DFT results

Compound	Symmetry	Case	Functional	Remark	Result
tetragonal NbWAl6	P4/mmm	Zn-for-Al substitution (next to 8 Al and 4 W), doped with 8.33% zinc	LAK	-	density of states N(E) averaged over approximately EF ± 0.4 eV 0.252 states/eV per atom
LiFeO2	I41/amd	Co substituting for Fe, 1 in 8	DFT-PBEsol	-	density of states N(E) averaged over approximately EF ± 0.4 eV 0.561 states/eV per atom; spin polarisation of the electronic states near the Fermi level -50.45 %; M_tot per cell 22.02 μB; largest atomic spin magnetic moment 3.578 μB
AlB2-type titanium diboride	P6/mmm	-	DFT-PBEsol	-	density of states N(E) averaged over approximately EF ± 0.4 eV 0.128 states/eV per atom
cubic LaFe4P12	Im-3	-	DFT-PBE	-	density of states N(E) averaged over approximately EF ± 0.4 eV 0.306 states/eV per atom
tetragonal MgAg5Cd4	P4/mmm	-	DFT-PBEsol	-	density of states N(E) averaged over approximately EF ± 0.4 eV 0.251 states/eV per atom
Li3Al2	R-3m	-	DFT-PBE	-	density of states N(E) averaged over approximately EF ± 0.4 eV 0.191 states/eV per atom
monoclinic Hf3Zr3CN5	Cm	neutral C antisite on the N site (site 5 of 5), 36-atom host supercell	MS2	-	density of states N(E) averaged over approximately EF ± 0.4 eV 0.256 states/eV per atom
cubic Au2AlGa3	Pn-3m	-	DFT-r2SCAN	-	density of states N(E) averaged over approximately EF ± 0.4 eV 0.296 states/eV per atom; formation energy referenced to the Fm-3m phases of AuAl2 and AuGa2 11.01 meV/atom
TiMoS2Se2	P3m1	I substituting for Se (site 1 of 4), 1 in 12	DFT (LDA)	doubtful	density of states N(E) averaged over approximately EF ± 0.4 eV 0.338 states/eV per atom
tetragonal Ti2Ag	I4/mmm	neutral N at an interstitial site, +2% biaxial strain in the (001) plane, 27-atom supercell	DFT-r2SCAN	-	density of states N(E) averaged over approximately EF ± 0.4 eV 0.611 states/eV per atom
monoclinic AuAl	P21/m	-	DFT-PBEsol	-	density of states N(E) averaged over approximately EF ± 0.4 eV 0.260 states/eV per atom
trigonal W2MoCrN4	P3m1	neutral vacant W site (site 1 of 2), 32-atom host supercell	LAK	-	density of states N(E) averaged over approximately EF ± 0.4 eV 0.327 states/eV per atom; spin polarisation of the electronic states near the Fermi level -9.58 %; M_tot per cell 11.32 μB; largest atomic spin magnetic moment 2.819 μB
orthorhombic Hf2CSi	Pmn21	-	DFT-r2SCAN	-	density of states N(E) averaged over approximately EF ± 0.4 eV 0.415 states/eV per atom
trigonal Si5C	P3m1	-	vdW-DF	-	density of states N(E) averaged over approximately EF ± 0.4 eV 0.078 states/eV per atom
rutile vanadium(IV) oxide	P42/mnm	neutral O self-interstitial, 24-atom host supercell	DFT-PBE	-	density of states N(E) averaged over approximately EF ± 0.4 eV 0.471 states/eV per atom; spin polarisation of the electronic states near the Fermi level 84.72 %; M_tot per cell 7.997 μB; largest atomic spin magnetic moment 1.127 μB
rhombohedral InGaAsSb	R3m	Sn-for-Ga substitution, sublattice concentration 1/7	DFT-PBEsol	-	density of states N(E) averaged over approximately EF ± 0.4 eV 0.157 states/eV per atom